First-principles data

- 2L WSSe (SeWS–SWSe, AbA BcB stacking), under -2% biaxial strain, stacking listed bottom to top, anions in uppercase: rev-vdW-DF2 with spin-orbit coupling (remark: not checked against measurements) K-point splitting of the top two valence bands 71 meV, change in average atomic-site electrostatic potential from the bottom layer to the top layer -65.1 mV